Computed values

Compound & Space group & Case & Functional & Result \\
\hline
rhombohedral Ga$_2$Al$_3$NP$_4$ & R3m & - & DFT-LDA & calculated direct gap E$_g$,dir 0.287 eV \\
tetragonal Be$_2$Mg$_3$SSe$_4$ & I$\bar{4}$m2 & - & hybrid DFT (HSE06) & calculated direct gap E$_g$,dir 3.734 eV \\
Pb3 S1 Se1 Te1 & C2/m & +1.2% biaxial strain in the (100) plane & hybrid DFT (HSE06) & calculated direct gap E$_g$,dir 0.900 eV; total energy per atom referenced to zero strain 1.740 meV/atom; average in-plane stress (tensile positive) 0.758 GPa \\
monoclinic lead tetragermanate (PbGe$_4$O$_9$) & C2 & +3.6% strain along the [100] axis, no transverse cell relaxation & evGW0@PBEsol & calculated direct gap E$_g$,dir 5.458 eV \\